Calculated properties

the aqueous cleavage of the Ge-N bond of Ge(OH)3-NHGe(OH)3 (a cluster model of the oxidised surface of a nitride of Ge) by OH⁻ (3 further explicit waters, etchant at 1 mol/L, associative path) was studied in ωB97M-V/C-PCM//B3LYP-D4 (remark: this method missed its lab check), where its Gibbs energy barrier at 25 °C (largest rise from the reactants or any minimum reached first) equals 29.2 kJ/mol and its log10 of the Eyring rate per bond in s⁻¹ (25 °C, 1 mol/L of etchant) equals 7.7.
Within LC-ωPBE-D3(BJ)/SMD//B3LYP-D4, the aqueous cleavage of the Si-O bond of Si(OH)2-O in the ring Si(OH)2O(Si(OH)2O) (a cluster model of strained SiO2) by water (helped by H3PO4) (3 additional explicit water molecules, 1 M etchant, associative mechanism) (remark: this method missed its lab check) is found to have a Gibbs energy barrier at 25 °C (largest rise from the reactants or any minimum reached first) of 31.3 kJ/mol and a log10 of the Eyring rate per bond in s⁻¹ (25 °C, 1 mol/L of etchant) of 7.3.
Within ωB97M-V/SMD//B3LYP-D4, the aqueous cleavage of the Si-O bond of SiF-O at a corner of the cage Si4O6, whose other corners bear H (a cluster model of SiO2) by HF with H3O⁺ (3 further explicit waters, etchant at 1 mol/L, its parts already together, associative path) (remark: this method missed its lab check) is found to have a Gibbs energy barrier at 25 °C (largest rise from the reactants or any minimum reached first) of 47.7 kJ/mol and a log10 of the Eyring rate per bond in s⁻¹ (25 °C, 1 mol/L of preassociated etchant) of 4.4.
Si–O bond cleavage in Si(OSiH₃)₂Cl-OSiH₃ (a cluster model of SiO₂) by F⁻ in aqueous solution (3 additional explicit water molecules, 1 M etchant, associative mechanism) was studied in ωB97M-V/SMD//B3LYP-D4 (remark: this method missed its lab check; a lower path may exist), where its Gibbs energy barrier at 25 °C (largest rise from the reactants or any minimum reached first) equals 91.5 kJ/mol, its log10 of the Eyring rate per bond in s⁻¹ (25 °C, 1 mol/L of etchant) equals -3.2 and its log10 of the second-order Eyring rate constant per bond in L mol⁻¹ s⁻¹ (25 °C, dilute limit) equals -2.8.
aqueous-phase Si–O bond scission in the SiO₂ model cluster Si(OSiH₃)F₂-OSiH₃ by H2O with the assistance of ethylenediamine (EDA) (3 additional explicit water molecules, 1 M etchant, associative mechanism) was studied in LC-ωPBE-D3(BJ)/SMD//B3LYP-D4 (remark: this method missed its lab check), where its Gibbs energy barrier at 25 °C (largest rise from the reactants or any minimum reached first) equals 47.7 kJ/mol and its log10 of the Eyring rate per bond in s⁻¹ (25 °C, 1 mol/L of etchant) equals 4.4.
Within LC-ωPBE-D3(BJ)/SMD//B3LYP-D4, the Si–H oxidation reaction of SiF₃-H with the HO₂⁻ ion in aqueous solution (1 M etchant, +3 explicit H2O, multi-step oxidation) (remark: this method missed its lab check) is found to have a Gibbs energy barrier at 25 °C (largest rise from the reactants or any minimum reached first, even off the path) of 107.2 kJ/mol and a log10 of the Eyring rate per bond in s⁻¹ (25 °C, 1 mol/L of etchant) of -6.0.
Within ωB97M-V/SMD//B3LYP-D4, the aqueous cleavage of the As-O bond of As(OH)2-OAs(OH)2 (a cluster model of the native oxide of a III-V compound of As) by acid hydrolysis with H3O⁺ (3 additional explicit water molecules, 1 M etchant, associative mechanism) (remark: this method missed its lab check; probably too high, as the hydronium must stay beside the bond) is found to have a Gibbs energy barrier at 25 °C (largest rise from the reactants or any minimum reached first) of 57.8 kJ/mol, a log10 of the Eyring rate per bond in s⁻¹ (25 °C, 1 mol/L of etchant) of 2.7 and a log10 of the second-order Eyring rate constant per bond in L mol⁻¹ s⁻¹ (25 °C, dilute limit) of 2.7.
the aqueous cleavage of the Zn-O bond of Zn(OH)(H2O)2-OIn(OH)2(H2O) (a cluster model of an oxide of In, Ga, Zn or Sn, such as IGZO or ITO) by F⁻ (extra explicit waters: 3, etchant: 1 M, path: new group binds to the metal first) was studied in ωB97M-V/C-PCM//B3LYP-D4 (remark: this method missed its lab check; the metal has fewer neighbors than in many solids, so may react far more easily than its film; the metal may hold too few waters; ωB97M-V's barriers on metals are below measured ones; forms with a further bridge, which can be much lower, were left out), where its Gibbs energy barrier at 25 °C (largest rise from the reactants or any minimum reached first) equals 47.8 kJ/mol and its log10 of the Eyring rate per bond in s⁻¹ (25 °C, 1 mol/L of etchant) equals 4.4.
H₃O⁺-mediated Si–N hydrolysis in the SiN_x cluster model Si(NH₂)₂F-NHSiH₃ in aqueous acid (4 additional explicit water molecules, 1 M etchant, associative mechanism) was studied in r2SCAN-D4/SMD//B3LYP-D4 (remark: this method missed its lab check; probably overstates the barrier, as another protonated group would leave first; ωB97M-V's Si-N barriers are far below those from measured etch rates), where its Gibbs energy barrier at 25 °C (largest rise from the reactants or any minimum reached first) equals 31.6 kJ/mol and its log10 of the Eyring rate per bond in s⁻¹ (25 °C, 1 mol/L of etchant) equals 7.3.
the aqueous cleavage of the Si-C bond of Si(OH)3-CH2SiH3 (a cluster model of SiC or SiCO) by water (helped by ethylenediamine) (3 further explicit waters, etchant at 1 mol/L, associative path) was studied in PBE0-D3(BJ)/SMD//B3LYP-D4 (remark: this method missed its lab check), where its Gibbs energy barrier at 25 °C (largest rise from the reactants or any minimum reached first) equals 116.3 kJ/mol and its log10 of the Eyring rate per bond in s⁻¹ (25 °C, 1 mol/L of etchant) equals -7.6.
the bond-breaking attack of water aided by ethylenediamine on the Si–Si bond of the Si model cluster Si(SiH₃)(OH)₂-SiH₃ in aqueous solution (3 additional explicit water molecules, 1 M etchant, associative mechanism) was studied in r2SCAN-D4/SMD//B3LYP-D4 (remark: this method missed its lab check), where its Gibbs energy barrier at 25 °C (largest rise from the reactants or any minimum reached first) equals 52.1 kJ/mol and its log10 of the Eyring rate per bond in s⁻¹ (25 °C, 1 mol/L of etchant) equals 3.7.
the reaction of the OH⁻ anion with WO₂(OH)–OWO₂OH (model compound for WO₃) that cleaves the W–O linkage in water (hydrolysis in 1 M etchant with 3 extra explicit solvent waters) was studied in ωB97M-V/C-PCM//B3LYP-D4 (remark: this method missed its lab check; the metal has fewer neighbors than in many solids, so may react far more easily than its film; the metal may hold too few waters; ωB97M-V's barriers on metals are below measured ones; forms with a further bridge, which can be much lower, were left out), where its Gibbs energy barrier at 25 °C (largest rise from the reactants or any minimum reached first) equals 63.4 kJ/mol and its log10 of the Eyring rate per bond in s⁻¹ (25 °C, 1 mol/L of etchant) equals 1.7.
water attack on cluster-modeled SiO₂ (Si(OSiH₃)₃-OH) with Si-O bond rupture in aqueous solution (3 additional explicit water molecules, pure water, associative mechanism) was studied in ωB97M-V/C-PCM//B3LYP-D4 (remark: this method missed its lab check), where its Gibbs energy barrier at 25 °C (largest rise from the reactants or any minimum reached first) equals 87.0 kJ/mol and its log10 of the Eyring rate per bond in s⁻¹ (25 °C, in pure water) equals -2.4.
Within DLPNO-CCSD(T)/CBS//B3LYP-D4 plus ωB97M-V/SMD solvation, the aqueous cleavage of the B-N bond of B(OH)2-NHBH2 (a cluster model of boron nitride) by HF (3 additional explicit water molecules, 1 M etchant, associative mechanism) (remark: this method missed its lab check) is found to have a Gibbs energy barrier at 25 °C (largest rise from the reactants or any minimum reached first) of 73.9 kJ/mol and a log10 of the Eyring rate per bond in s⁻¹ (25 °C, 1 mol/L of etchant) of -0.2.
the aqueous cleavage of the Si-H bond of Si(OH)3-H by OH⁻ (3 further explicit waters, etchant at 1 mol/L, an alternative to the lowest path found, associative path) was studied in ωB97M-V/SMD//B3LYP-D4 (remark: this method missed its lab check), where its Gibbs energy barrier at 25 °C (largest rise from the reactants or any minimum reached first) equals 50.1 kJ/mol.
Within LC-ωPBE-D3(BJ)/SMD//B3LYP-D4, the cleavage of the B–O bond in the borosilicate glass model cluster B(OH)₂–OSi(OH)₃ by aqueous HF in the presence of H₃O⁺ (3 extra explicit H2O, [preassociated etchant] = 1 M, associative mechanism) (remark: this method missed its lab check) is found to have a Gibbs energy barrier at 25 °C (largest rise from the reactants or any minimum reached first) of 51.6 kJ/mol and a log10 of the Eyring rate per bond in s⁻¹ (25 °C, 1 mol/L of preassociated etchant) of 3.8.
the breaking of the germanium-germanium bond in Ge(OH)₃-GeH₃ (a molecular model of germanium) by liquid water (3 additional explicit water molecules, pure water, associative mechanism) was studied in LC-ωPBE-D3(BJ)/SMD//B3LYP-D4 (remark: this method missed its lab check; ωB97M-V's barriers for Ge and SiGe are far above those from measured etch rates), where its Gibbs energy barrier at 25 °C (largest rise from the reactants or any minimum reached first) equals 169.7 kJ/mol and its log10 of the Eyring rate per bond in s⁻¹ (25 °C, in pure water) equals -16.9.
the breaking of the Si-N bond by NH₂O⁻(aq) in SiN_x modeled as the cluster Si(OH)₃-NH₂ (3 additional explicit waters, etchant concentration 1 mol/L, associative mechanism, alternative to the lowest-energy path located) was studied in LC-ωPBE-D3(BJ)/SMD//B3LYP-D4 (remark: this method missed its lab check; ωB97M-V's Si-N barriers are far below those from measured etch rates), where its Gibbs energy barrier at 25 °C (largest rise from the reactants or any minimum reached first) equals 61.2 kJ/mol.
Within PBE0-D3(BJ)/SMD//B3LYP-D4, the attack by water, facilitated by aqueous H₂PO₄⁻, that cleaves the Si–N linkage of a Si(OH)₃-NHSiH₃ cluster representing silicon nitride (3 additional explicit waters, etchant concentration 1 mol/L, associative mechanism, alternative to the lowest-energy path located) (remark: this method missed its lab check; ωB97M-V's Si-N barriers are far below those from measured etch rates) is found to have a Gibbs energy barrier at 25 °C (largest rise from the reactants or any minimum reached first) of 58.4 kJ/mol.
Within LC-ωPBE-D3(BJ)/SMD//B3LYP-D4, the acid hydrolysis of the Si-N bond in the silicon oxynitride cluster model Si(OSiH₃)(NH₂)₂-NHSiH₃ by aqueous H₃O⁺ (3 additional explicit water molecules, 1 M etchant, associative mechanism) (remark: this method missed its lab check; probably overstates the barrier, as another protonated group would leave first; ωB97M-V's Si-N barriers are far below those from measured etch rates) is found to have a Gibbs energy barrier at 25 °C (largest rise from the reactants or any minimum reached first) of 42.8 kJ/mol and a log10 of the Eyring rate per bond in s⁻¹ (25 °C, 1 mol/L of etchant) of 5.3.
Within r2SCAN-D4/SMD//B3LYP-D4, the aqueous cleavage of the Si-Si bond of Si(SiH3)2(OH)-SiH3 (a cluster model of silicon) by HF with H3O⁺ (3 further explicit waters, etchant at 1 mol/L, its parts already together, an alternative to the lowest path found, direct path with no adduct) (remark: this method missed its lab check; a structure keeps a stray imaginary mode) is found to have a Gibbs energy barrier at 25 °C (largest rise from the reactants or any minimum reached first) of 130.6 kJ/mol.
the aqueous cleavage of the Si-N bond of SiCl(OH)2-NHSiH3 (a cluster model of nitride with leftover Cl) by acid hydrolysis with H3O⁺ (3 additional explicit waters, etchant concentration 1 mol/L, associative mechanism, alternative to the lowest-energy path located) was studied in LC-ωPBE-D3(BJ)/SMD//B3LYP-D4 (remark: this method missed its lab check; ωB97M-V's Si-N barriers are far below those from measured etch rates), where its Gibbs energy barrier at 25 °C (largest rise from the reactants or any minimum reached first) equals 72.6 kJ/mol.
the aqueous cleavage of the Si-O bond of Si(OH)3-OB(OH)3⁻ (a cluster model of borosilicate glass) by HF with H3O⁺ (3 extra explicit H2O, [preassociated etchant] = 1 M, associative mechanism) was studied in ωB97M-V/SMD//B3LYP-D4 (remark: this method missed its lab check), where its Gibbs energy barrier at 25 °C (largest rise from the reactants or any minimum reached first) equals 50.2 kJ/mol and its log10 of the Eyring rate per bond in s⁻¹ (25 °C, 1 mol/L of preassociated etchant) equals 4.0.
Within LC-ωPBE-D3(BJ)/SMD//B3LYP-D4, the aqueous cleavage of the Si-H bond of Si(SiH3)3-H (a cluster model of silicon) by HF with H3O⁺ (1 M pre-complexed etchant, +3 explicit H2O, direct reaction, no adduct formed) (remark: this method missed its lab check) is found to have a Gibbs energy barrier at 25 °C (largest rise from the reactants or any minimum reached first) of 117.4 kJ/mol and a log10 of the Eyring rate per bond in s⁻¹ (25 °C, 1 mol/L of preassociated etchant) of -7.8.